DFT results

* Cd1 Ge2 Hg3 Te8 in C2: PBEsol electron effective mass 0.07 m_e
* Ca5 Mg1 S5 Te1 in Cm: PBEsol (remark: doubtful) electron effective mass 0.41 m_e
* Al2 Ge1 Mg1 N4 in I-42m: PBEsol electron effective mass 0.32 m_e
* ordered Mg0.5Zn0.5Se in Pmn21: r2SCAN+D3(BJ) electron effective mass 0.17 m_e